Calculated properties

Task: estimate the r2SCAN+rVV10 result for CsMnSbS₃ (Cmcm).
Answer: V/N 27.3 A^3/atom

Task: estimate the r2SCAN+rVV10 result for Rb₂CdGeCl₆ (Fm3̄m).
Answer: Ge 4p orbital occupancy per atom 1.5, Cl 3p orbital occupancy per atom 5.6 and centroid of the occupied Cl 3p PDOS (E_VBM = 0) -2.78 eV

Task: estimate the r²SCAN result for SrPd9Sb2 (I41/amd).
Answer: worst-axis resistivity scaling figure of merit ρ_0 × λ 32.4 ×10⁻¹⁶ Ω m²

Q: What does r2SCAN+rVV10 give for C7H6ClN5Zn (P21/c)?
A: The avg. Bader vol. (Zn) is 11.9 Å^3, the avg. Bader vol. (C) is 9.6 Å^3, the avg. Bader vol. (N) is 13.4 Å^3, the avg. Bader vol. (H) is 6.3 Å^3 and the avg. Bader vol. (Cl) is 36.1 Å^3.

Q: What does r2SCAN+rVV10 give for Cs₄OAt₂ (I4/mmm)?
A: The nearest-neighbour bond length d(Cs–O) is 2.79 angstrom and the nearest-neighbour bond length d(Cs–At) is 4.03 angstrom.

Q: What does r2SCAN+rVV10 give for Ba2LaNpS6 (P21/c)?
A: The b-axis hole mass m_h,b is 1.7 mₑ and the m*_h,∥c is 2.0 mₑ.

Q: What does r²SCAN give for CaYAgGe (F4̄3m)?
A: The Drude plasma frequency is 3.79 eV, the v_F,rms is 6.04 ×10⁵ m/s and the product of resistivity and mean free path is 22.5 ×10⁻¹⁶ Ω m².

Task: estimate the r2SCAN+U+rVV10 result for VO(HPO₄)·4H₂O (P1̄).
Answer: theoretical band-gap energy 2.34 eV